DFT results

1. TiV2MoSe6 in R3: TASK computed VBM–CBM gap 0.00 eV
2. Hf2Si in P63/mmc: RPA@r2SCAN E_form -0.42 eV per atom [measured: Hf2Si (I4/mcm): formation enthalpy = -190 kJ/mol (298 K)]